According to r²SCAN, Fe4CoAs4 (space group I4/m) has a bulk modulus K of 78 GPa. According to r²SCAN, the (-221) face of Zr16AsO31 (space group P1) has a γ_surf of 1.0 J m-2. According to HSE06 (on a learned potential's structures, which DFT didn't relax again where its forces were small, with any size correction from that potential's own relaxations, and in HSE06's lattice), Ba3ScHfZrO8F (space group P4mm) (ion: H, by: interstitial, directions: 1) has a HSE06-calculated migration energy Em of H_i along the easiest route of 0.25 eV. According to r²SCAN+rVV10, the (001) face of Cd4ZnBe3S8 (space group Pc) has a γ_surf of 0.6 J m-2. At the r²SCAN+rVV10 level, AgBi2Te4 (space group C2/m) shows a G-modulus of 14 GPa and an elastic modulus (E) of 38 GPa. According to r²SCAN, yttrium heptatantalate (space group P-6c2) has a volume of 12 Å3/atom. At the r²SCAN level, Ba3Pt2ZnSi3 (space group P-62m) shows a calculated density of 6.73 g/cc, an energy relative to the most stable decomposition products of 146 meV atom⁻¹, a cohesive energy Ec of 4.39 eV/atom and an electronic density of states at the Fermi level N(EF) of 0.99 per eV per atom. According to r²SCAN, the (111) face of ThPd3Au4 (space group P4mm) has a γ_surf of 1.1 J m-2. According to r²SCAN, the (0001) face of K2Hf6N3S6 (space group P-31m) has a γ_surf of 0.4 J m-2. At the HSE level, Sr29La2O32 (space group I4/mmm) shows an E_form of -2.8 eV/atom. According to r²SCAN, TaNi2Pd (space group Pmmn) has a volume of 13 Å3/atom. According to r²SCAN+rVV10, the (0001) face of Gd2YO3ClF2 (space group P-3m1) has a γ_surf of 0.1 J m-2. Measurements on Rb2Si4O9 (amorphous) find a density of 2.862 g/cm³. According to r²SCAN+rVV10, Rb2Si4O9 (space group P-62m) has a calculated density of 2.59 g/cc, an energy relative to the most stable decomposition products of 118 meV atom⁻¹ and a cohesive energy Ec of 5.88 eV/atom. At the r²SCAN+U level, the (310) face of dinickel orthosilicate spinel shows a γ_surf of 1.9 J m-2. At the HSE level, π-samarium orthoborate (space group C2/c) (remark: 4f levels left out) shows a computed lowest direct bandgap of 6.83 eV and a computed electronic band gap Eg with SOC included of 6.80 eV. According to r²SCAN, Ni5AlP (space group P4/mmm) has a calculated density of 7.37 g/cc, an energy relative to the most stable decomposition products of 124 meV atom⁻¹, a cohesive energy Ec of 4.73 eV/atom and an electronic density of states at the Fermi level N(EF) of 0.26 per eV per atom.